{"compound": "α-B2O3", "space_group": "P3121", "measured": "formation enthalpy -1273.5 kJ/mol (hexagonal, 298 K)", "method": "PBE0", "energy of formation [eV/atom]": -2.47}
{"compound": "SrMnGeO5", "space_group": "Pbam", "method": "r²SCAN+U", "energy of formation [eV/atom]": -2.31}
{"compound": "GaTi2SbO8", "space_group": "P2/m, No. 10", "method": "r²SCANh", "energy of formation [eV/atom]": -2.58}
{"compound": "Ag2InAs", "space_group": "Pmm2, No. 25", "method": "r²SCAN+rVV10", "energy of formation [eV/atom]": -0.04}
{"compound": "Mn4CoGa", "space_group": "P42/mmc, No. 131", "method": "r2SCAN", "energy of formation [eV/atom]": -0.22}
{"compound": "ZrSi2O6", "space_group": "C2/c", "method": "r2SCAN", "energy of formation [eV/atom]": -3.23}
{"compound": "AlTi4N3", "space_group": "P63/mmc", "method": "r2SCAN", "energy of formation [eV/atom]": -1.64}
{"compound": "Cu2ZnGe2", "space_group": "P-3m1, No. 164", "method": "r2SCAN", "energy of formation [eV/atom]": -0.02}
{"compound": "Ca4Pd3RhF16", "space_group": "P-1, No. 2", "method": "PBE0", "energy of formation [eV/atom]": -2.75}
{"compound": "YTiN", "space_group": "P63/mmc, No. 194", "method": "r2SCAN", "energy of formation [eV/atom]": -1.10}
{"compound": "InGaS3", "space_group": "Cmc21", "method": "r²SCAN+rVV10", "energy of formation [eV/atom]": -0.80}
{"compound": "HgGaAsPo", "space_group": "P3m1, No. 156", "method": "r2SCAN", "energy of formation [eV/atom]": -0.10}